Simulation summary

FeNi5 intermetallic (Cmmm) by r²SCAN+rVV10 → calculated E_gap 0.00 eV
Sb4S3 (R-3m), -0.5% equibiaxial strain in (0001) by MS-B86bl → calculated E_gap 0.00 eV
SrMg6As2 (P4/mmm), at 3 GPa by PBEsol → calculated E_gap 0.00 eV
HfAl2F8 (C2/m), -1% biaxial strain in the (010) plane by evGW@r²SCAN → calculated E_gap 7.56 eV
Pt2CuAgGa4 intermetallic (Pm) by HSE12s → calculated E_gap 0.00 eV
C4H20B4F2N2O6 (P-1), pressure: 3 GPa by r²SCAN+D3(BJ) → calculated E_gap 3.80 eV
TiRh (P4/mmm), +2% biaxial strain in the (001) plane by GW (G0W0 from PBEsol) → calculated E_gap 0.00 eV [measured: unstrained TiRh (phase not stated): band gap = 0 eV (a metal, no gap)]
zirconium aluminum nitride (Zr3AlN) (Cmcm) by HSEsol → calculated E_gap 0.00 eV
sodium indium lanthanum phosphide (NaIn2LaP2) (P-3m1), keeping the NaLi2LaP2 lattice by LDA → calculated E_gap 0.00 eV
cubic BAs (F-43m) by HSE06@PBE → calculated E_gap 1.83 eV [measured: band gap = 1.82 eV (zincblende)]
PdSBr (C2/m), +3% biaxial strain in the (001) plane, other dimensions held by GW (G0W0 from PBE) → calculated E_gap 1.35 eV
H2TeNF5 (P2_1) by evGW@r²SCAN → calculated E_gap 8.12 eV
BaBi2Al2O7 (R32) by M06-2X → calculated E_gap 7.40 eV
cobalt carbide (Co2C) (Pnnm) by SCAN → calculated E_gap 0.00 eV
In2Sb4O8BrCl (I4/mmm) by AM05 → calculated E_gap 0.75 eV
CsIn3 (I-4m2), -1.5% uniaxial strain along [001] by revTPSS (remark: doubtful: the gap is so narrow that the bands may be crossed or inverted) → calculated E_gap 0.03 eV